Cd2LaInSi [I4mm] was studied in DFT (r2SCAN), where its ΔHf equals -0.36 eV per atom.
C₄Ge₅Si₅ [R3m, No. 160] (pressure: 2 GPa) was studied in DFT (r2SCAN), where its unit-cell parameter a equals 3.418 Å, its lattice parameter c equals 62.25 Å, its D_calc equals 4.362 g/cm3, its nearest-neighbor distance averaged over all atoms equals 2.030 Å, its min. Ge–1NN distance equals 1.972 Å and its distance from Ge to its farthest first-shell neighbor equals 2.355 Å.
Within BEEF-vdW, FePt3Ni8 [P2/m] is found to have a calculated band-gap energy of 0.00 eV.
Fe3Au2 [P4/mmm] was studied in DFT (PBEsol), where its speed of sound (shear waves, polycrystal) equals 1.983 km s⁻¹ and its elastic-constant Debye temperature TD equals 277.4 K.
Within hybrid DFT (HSE06), the cadmium nickel oxide Cd₅NiO₆ [P31m, No. 157] (remark: doubtful: the run may have ended in a false, metastable or unconverged electronic or spin state) is found to have a calculated band-gap energy of 0.00 eV.
Within hybrid DFT (HSE06), SrAg2SnS4 [I222] (-2.4% uniaxial strain along [010]) is found to have a distance from Sr to its farthest first-shell neighbor of 3.291 Å.
Ca4BiTe2Br [P2] was studied in PET-OMat-S+D3(BJ) (machine-learned potential), where its ΔHf equals -1.55 eV per atom.
Li3NbS2Se2 [Cc] (Cc order with 67% unlike pairs) was studied in PBE0 (remark: doubtful: a label or description may not fit the structure that was computed), where its calculated band-gap energy equals 4.12 eV.
Within hybrid DFT (HSE06), RbLaSe2 [R-3m] is found to have a single-crystal elastic constant C33 of 51.24 GPa, a single-crystal elastic constant C44 of 18.91 GPa, a VRH Poisson's ratio of 0.251, a longitudinal sound velocity vl (polycrystalline) of 3.600 km s⁻¹, a speed of sound (shear waves, polycrystal) of 2.075 km s⁻¹ and an elastic-constant Debye temperature TD of 211.3 K.
As₄BGa₄N [Imm2, No. 44] was studied in PET-OMAD-S (machine-learned potential) (remark: without LO-TO splitting), where its highest optical phonon frequency at Γ equals 627 cm⁻¹.
Br₆Hg₃Se₂Sn [C2/m, No. 12] was studied in PET-MAD-S 1.6 (machine-learned potential), where its cell volume per atom equals 32.7 Å³/atom.
SSeTi [P-4m2, No. 115] was studied in DFT (PBEsol), where its density of states N(E) averaged over approximately EF ± 0.4 eV equals 0.299 states/eV per atom.
Ge₂NiPd₂Si [P-4m2, No. 115] was studied in DFT (LDA) (remark: doubtful: it includes the strain energy of another functional's geometry), where its ΔHf equals -0.35 eV per atom.
Within hybrid DFT (HSE06), Mo3Se2S2Te2 [Cm] (at 4.5 GPa) is found to have a calculated band-gap energy of 0.88 eV.
Within PET-OMAD-S (machine-learned potential), CuIn₃S₂Sb₂ [P-4m2, No. 115] is found to have a bulk elastic modulus of 53 GPa.
BaBiFSe₂ [P4/nmm, No. 129] (+1.5% strain along [110], no Poisson relaxation) was studied in DFT (PBEsol), where its calculated band-gap energy equals 0.56 eV.
the calcium bromide CaBr₂ [R-3m, No. 166] was studied in HSE06+BSE, where its lowest direct exciton binding energy equals 1.007 eV, its excitation energy of the lowest-lying bright excitonic state equals 5.189 eV and its real part of the complex refractive index at 589 nm with excitonic effects equals 1.858.
Within DFT (PBEsol), intermetallic Rh₈CuNi [P4/mmm, No. 123] is found to have a density of states N(E) averaged over approximately EF ± 0.2 eV of 1.370 states/eV per atom.
Within PBEsol+SOC, CoPtCu2Al4 [P4mm] is found to have a density of states N(E) averaged over approximately EF ± 0.2 eV of 0.296 states/eV per atom, a largest local magnetic moment (spin contribution) of 0.461 μB and a largest absolute orbital contribution to an atom's magnetic moment of 0.016 μB.
Ba2CdPBi [Cmc21] was studied in MACE-MPA-0+D3(BJ) (machine-learned potential), where its cell volume per atom equals 33.4 Å³/atom.
the lanthanum iron carbide LaFe₂C₂ [I4/mmm, No. 139] was studied in hybrid DFT (HSE06), where its cell volume per atom equals 12.2 Å³/atom.
C₂SiTi₃V [Cmcm, No. 63] was studied in PET-MAD-S 1.6 (machine-learned potential), where its cell volume per atom equals 12.2 Å³/atom.
the indium gallium telluride In₃GaTe₄ [Pmmm, No. 47] (-2.4% strain along [010], no Poisson relaxation) was studied in DFT (LDA), where its density of states N(E) averaged over approximately EF ± 0.2 eV equals 0.433 states/eV per atom.
Li3VO4 [P2/c] (-3% uniaxial strain along [010], other dimensions held) was studied in hybrid DFT (HSE06), where its nearest-neighbor distance averaged over all atoms equals 1.851 Å, its min. V–1NN distance equals 1.715 Å and its distance from V to its farthest first-shell neighbor equals 1.849 Å.
Within GLLB-SC, InVO4 [I41/a] (+1.5% shear strain between [100] and [001]) (remark: doubtful) is found to have a harmonic average of the effective mass of holes over crystal directions of 2.252 mₑ.
Within hybrid DFT (HSE06), the gallium indium aluminum nitride GaInAl₂N₄ [C2/m, No. 12] (+0.75% strain applied along the [001] axis) is found to have a calculated minimum vertical band gap of 3.564 eV, an E_strain of 0.552 meV atom⁻¹ and a uniaxial stress (+ tensile, − compressive) of 2.506 GPa.
Within PBE0, MgPbSnTe3 [P3m1] is found to have a calculated band-gap energy of 1.00 eV.
Within hybrid DFT (HSE06), intermetallic PtCuGaMg [F-43m, No. 216] is found to have a ΔHf of -0.59 eV per atom.
Pt4NiAl2Ge3 [Amm2] was studied in DFT (PBEsol), where its ΔHf equals -0.42 eV per atom.
the potassium sodium zinc oxide KNaZn₃O₄ [Cm, No. 8] (+2.25% biaxial strain in (001), no Poisson relaxation) was studied in DFT (r2SCAN), where its nearest-neighbor distance averaged over all atoms equals 2.075 Å, its min. Zn–1NN distance equals 1.924 Å and its distance from Zn to its farthest first-shell neighbor equals 2.048 Å.
Within PET-OMat-S (machine-learned potential), the niobium ruthenium silicide NbRuSi [Pnma, No. 62] is found to have a bulk elastic modulus of 218 GPa.
intermetallic V₆GaPt [Pm-3, No. 200] was studied in MACE-MPA-0 (machine-learned potential), where its longitudinal sound velocity vl (polycrystalline) equals 5.332 km s⁻¹, its speed of sound (shear waves, polycrystal) equals 2.817 km s⁻¹ and its elastic-constant Debye temperature TD equals 391.0 K.